{"compound": "GaAl6P7", "space_group": "R3m", "method": "HSE06 hybrid DFT", "remark": "doubtful: it includes the strain energy of another functional's geometry", "ΔEf [eV per atom]": -0.70}
{"compound": "Cd3N2", "space_group": "P63/mmc", "method": "r2SCAN meta-GGA", "ΔEf [eV per atom]": 0.46, "experiment": "Cd3N2 (anti-Tl2O3 type, Ia-3): formation enthalpy 162 kJ/mol"}
{"compound": "Cs5AuS2Se", "space_group": "P4/mmm", "method": "DFT-LDA", "ΔEf [eV per atom]": -1.01}
{"compound": "Al4La", "space_group": "I4/mmm", "method": "DFT (PBEsol)", "ΔEf [eV per atom]": -0.19, "experiment": "Al4La (phase not stated): formation enthalpy -42.2 kcal/mol (298 K)"}
{"compound": "BaIrAsO6", "space_group": "P312", "method": "DFT (PBEsol)", "ΔEf [eV per atom]": -1.58}
{"compound": "GaAl5P5Sb", "space_group": "P3m1", "method": "HSE06 hybrid DFT", "remark": "doubtful: it includes the strain energy of another functional's geometry", "ΔEf [eV per atom]": -0.58}
{"compound": "Pt3Pd3Ag3InGa2", "space_group": "Cmm2", "method": "optB88-vdW", "remark": "doubtful: it includes the strain energy of another functional's geometry", "ΔEf [eV per atom]": -0.31}
{"compound": "Sr3Sc2Au2O5Se2", "space_group": "I4/mmm", "method": "r2SCAN meta-GGA", "ΔEf [eV per atom]": -2.54}
{"compound": "LaPbO2Br", "space_group": "I4mm", "method": "DFT-LDA", "remark": "doubtful: it includes the strain energy of another functional's geometry", "ΔEf [eV per atom]": -2.55}
{"compound": "V2Pd", "space_group": "Fmmm", "method": "WC", "remark": "doubtful: it includes the strain energy of another functional's geometry", "ΔEf [eV per atom]": -0.16}
{"compound": "W3Ir5", "space_group": "Amm2", "method": "optB86b-vdW", "ΔEf [eV per atom]": -0.32}
{"compound": "HfTiS2Se2", "space_group": "P3m1", "method": "r²SCAN-L", "remark": "doubtful: it includes the strain energy of another functional's geometry", "ΔEf [eV per atom]": -1.48}
{"compound": "TaNb2CN2", "space_group": "Cm", "method": "PET-OMat-S (machine-learned potential)", "ΔEf [eV per atom]": -0.90}
{"compound": "AgHg2GaS4", "space_group": "I-42m", "method": "r²SCAN+SOC", "ΔEf [eV per atom]": -0.45}
{"compound": "LaRhPdAu", "space_group": "Pmmm", "method": "PET-OMAD-S (machine-learned potential)", "ΔEf [eV per atom]": -0.55}
{"compound": "Na5CuO2Te", "space_group": "P4/mmm", "method": "r2SCAN meta-GGA", "ΔEf [eV per atom]": -1.25}
{"compound": "Ti2MoAl2", "space_group": "Amm2", "method": "PET-OMAD-S (machine-learned potential)", "ΔEf [eV per atom]": -0.22}
{"compound": "Ca3LaAl8", "space_group": "P3m1", "method": "MACE-MPA-0 (machine-learned potential)", "ΔEf [eV per atom]": -0.37}
{"compound": "Cd2Sn2AsBiSb2", "space_group": "C2", "method": "DFT-LDA", "ΔEf [eV per atom]": 0.01}
{"compound": "B4P2BiSb", "space_group": "P-4m2", "method": "PET-OMAD-S (machine-learned potential)", "ΔEf [eV per atom]": 0.22}
{"compound": "CaSr2Sb2", "space_group": "P-3m1", "method": "HSE06 hybrid DFT", "ΔEf [eV per atom]": -1.11}
{"compound": "Sc5Y3N8", "space_group": "P4mm", "method": "HSE06 hybrid DFT", "ΔEf [eV per atom]": -1.93}
{"compound": "Ga2TeSH2", "space_group": "P1", "method": "rVV10", "ΔEf [eV per atom]": -0.33}
{"compound": "GeZr3O8", "space_group": "I-42m", "method": "DFT (PBEsol)", "ΔEf [eV per atom]": -3.08}